DFT results

B atom occupying an Ru site in amorphous Ru50Ta50, mean over sites / PBEsol on r2SCAN geometries (remark: not checked against measurements; a learned potential made the glass; only 2 sites gave a value; sites were chosen for an easy hop of the host's atom) / vacancy exchange barrier with a neighboring Ru vacancy 1.33 eV
Cu on Ru's site in amorphous Ru72B28, mean over sites / r2SCAN (remark: not checked against measurements; a learned potential made the glass; sites were chosen for an easy hop of the host's atom) / vacancy exchange barrier with a neighboring Ru vacancy 0.43 eV